- rutile TiO$_{2}$ [P4$_{2}$/mnm, #136], F in an interstitial position: r2SCAN minimum F–Ti interatomic distance in charge state -1 2.12 Å
- cubic SrTiO3 [Pm-3m], interstitial F: DD-RSH-CAM minimum F–Ti interatomic distance in charge state +1 2.08 Å, minimum F–Ti interatomic distance in charge state -1 2.12 Å
- tetragonal BaTiO$_{3}$, F in an interstitial position: HSE06 (remark: the perfect host is probably unstable at 0 K; the guest may have taken a host atom's site; this charge state isn't settled) minimum F–Ti interatomic distance in charge state +3 2.12 Å